Computed values

r2SCAN run on PNSe (P32) (remark: without LO-TO splitting) finished: highest zone-center phonon frequency = 1184 cm⁻¹